DFT results

HSEsol run on LuSbI6 in C2 finished: calculated energy band gap = 3.14 eV
SCAN run on ZnAlPS in R3m finished: direction-averaged hole mass m_h (harmonic mean) = 0.386 m_e
optB86b-vdW run on Sc2VZn in P4/mmm, on the lattice of Sc2NbZn finished: near-Fermi-level density of states (DOS, window half-width ≈ 0.2 eV) = 1.259 states/eV per atom
r2SCAN run on Ti4V4C3N in I4mm finished: volume = 11.4 A^3/atom